Simulation summary

Q: What does transition-state theory on r2SCAN+rVV10 give for the reaction Si-H + H2S → Si-SH + H2 of one molecule with one Si-H bond in hydrogenated amorphous silicon, with 10% H (modelled as H12Si108) (at one 1.49 Å bond picked as typical, with the attacked Si bonded to 1 H and 3 Si, and the leaving H to 1 Si) (remark: not checked against measurements; a learned potential made the glass; other bonds change too; some cells of the glass have a lower form; may be several orders of magnitude too high; no tunnelling or back reaction)?
A: The log₁₀ of the pseudo-first-order rate constant per bond in s⁻¹, in equilibrium with gas at 1 bar and 25 °C is -29.1.